Simulation summary

With ωB97X-D3(BJ), we obtain for the transition state of the gas-phase reaction Ru(EtCp)(dmpd) + Si(OH)4 → Ru(OSi(OH)3)(EtCp) + Hdmpd (singlet path; second reactant: a molecular model of a silanol, in a model with no Si-H; surface modeled: silica; Hdmpd: 2,4-dimethyl-1,3-pentadiene, dmpd: 2,4-dimethylpentadienyl) a d(H–C) of the forming bond of 1.38 Å and a MBO(H···C) for the bond being formed of 0.56. With ωB97X-D3(BJ), we obtain for the transition state of the gas-phase protolysis Zn(CH3)2 + CH3OH → Zn(CH3O)(CH3) + CH4 (singlet path) a d(H–C) of the forming bond of 1.42 Å and a MBO(H···C) for the bond being formed of 0.48.